First-principles data

diffusion Monte Carlo on cohesion (with LDA's fixed nodes) run on Li2BaSiTe4 [I-42m] finished: cohesive energy by diffusion Monte Carlo = 3.51 eV per atom
diffusion Monte Carlo on cohesion (with LDA's fixed nodes) run on Na6TeO6 [R-3] finished: cohesive energy by diffusion Monte Carlo = 3.58 eV per atom